Within HSE06 ΔSCF on r2SCAN+rVV10 geometries, a surface Hf atom (bonded to 4 O, and to 2 O of the adsorbate; 0.8 Å below the adsorbate-free surface's top heavy atom) beside intact adsorbed Mo(CO)6 on clean m-HfO2(001) (at a coverage of 0.95/nm²) (remark: its lab check passed, but had no case like this; the surface is metastable, as it has a lower form; a bond of the surface opens; less sure, as electrons probably drifted into a level that the hole pulls down; less sure for a transition metal in a compound) is found to have a Hf 4f7/2 core-level shift with respect to the substrate line of 0.20 eV.